First-principles data

[GGA-PBEsol] Ta2Ga3(100) slab in P4/m, 22.1 Å thick film: mean distance to the closest neighbouring atom = 2.644 Å, extent of the slab's atomic coordinates along the surface normal = 20.66 Å, shortest interatomic distance = 2.590 Å
[GGA-PBE] awaruite (Ni3Fe), (111) surface plane, 6.1 Å thick film: mean distance to the closest neighbouring atom = 2.473 Å, extent of the slab's atomic coordinates along the surface normal = 4.038 Å, shortest interatomic distance = 2.467 Å